First-principles data

With a collision-limit estimate on r²SCAN-D4//PBE0-D3(BJ), we obtain for the gas-phase reaction HfF2Cl2 → HfF2Cl + Cl (remark: not checked against measurements) an upper-bound log10 k(p→∞) at 200 °C, with k in s⁻¹ of -39.1, an upper-bound log10 k(p→∞) at 300 °C, with k in s⁻¹ of -29.4 and an upper-bound log10 k(p→∞) at 400 °C, with k in s⁻¹ of -22.5.
With a collision-limit estimate on r²SCAN-D4//PBE0-D3(BJ), we obtain for the gas-phase reaction GaCl2(NEt2) → GaCl(NEt2) + Cl (remark: not checked against measurements) an upper-bound log10 k(p→∞) at 200 °C, with k in s⁻¹ of -28.4, an upper-bound log10 k(p→∞) at 300 °C, with k in s⁻¹ of -20.4 and an upper-bound log10 k(p→∞) at 400 °C, with k in s⁻¹ of -14.8.
Calculations on the gas-phase reaction MgF → Mg + F with a collision-limit estimate on ωB97M(2)//PBE0-D3(BJ) (remark: not checked against measurements) yield an upper-bound log10 k(p→∞) at 200 °C, with k in s⁻¹ of -32.7, an upper-bound log10 k(p→∞) at 300 °C, with k in s⁻¹ of -24.5 and an upper-bound log10 k(p→∞) at 400 °C, with k in s⁻¹ of -18.7.
With a collision-limit estimate on CCSD(T)//PBE0-D3(BJ), we obtain for the gas-phase reaction SnMe3Et → SnMe2Et + Me (remark: not checked against measurements) an upper-bound log10 k(p→∞) at 200 °C, with k in s⁻¹ of -14.1, an upper-bound log10 k(p→∞) at 300 °C, with k in s⁻¹ of -8.4 and an upper-bound log10 k(p→∞) at 400 °C, with k in s⁻¹ of -4.5.
With a collision-limit estimate on ωB97M(2)//PBE0-D3(BJ), we obtain for the gas-phase reaction BMe2(hfac) → BMe2 + hfac (hfac: hexafluoroacetylacetonato) (remark: not checked against measurements) an upper-bound log10 k(p→∞) at 200 °C, with k in s⁻¹ of -39.6, an upper-bound log10 k(p→∞) at 300 °C, with k in s⁻¹ of -28.9 and an upper-bound log10 k(p→∞) at 400 °C, with k in s⁻¹ of -21.4.
With a collision-limit estimate on r²SCAN-D4//PBE0-D3(BJ), we obtain for the gas-phase reaction Rh(tfac)3 → Rh(tfac)2 + tfac (tfac: trifluoroacetylacetonato) (remark: not checked against measurements) an upper-bound log10 k(p→∞) at 200 °C, with k in s⁻¹ of -13.3, an upper-bound log10 k(p→∞) at 300 °C, with k in s⁻¹ of -7.1 and an upper-bound log10 k(p→∞) at 400 °C, with k in s⁻¹ of -2.7.
Calculations on the gas-phase reaction Hf(hmds)(OMe)3 → Hf(OMe)3 + hmds (hmds: bis(trimethylsilyl)amido) with a collision-limit estimate on ωB97M(2)//PBE0-D3(BJ) (remark: not checked against measurements) yield an upper-bound log10 k(p→∞) at 200 °C, with k in s⁻¹ of -30.1, an upper-bound log10 k(p→∞) at 300 °C, with k in s⁻¹ of -21.0 and an upper-bound log10 k(p→∞) at 400 °C, with k in s⁻¹ of -14.5.
Calculations on the gas-phase reaction ZnMe2(py) → ZnMe2 + pyridine (py: pyridine) with a collision-limit estimate on r²SCAN-D4//PBE0-D3(BJ) (remark: not checked against measurements; at the collision or kT/h limit) yield an upper-bound log10 k(p→∞) at 200 °C, with k in s⁻¹ of 13.0.